DFT results

Calculations on 2H-BaMnO₃ in P6₃/mmc, No. 194 with MACE-MPA-0 (machine-learned potential) (remark: not the ground state) yield an energy relative to the P63cm structure of 7.250 meV/atom.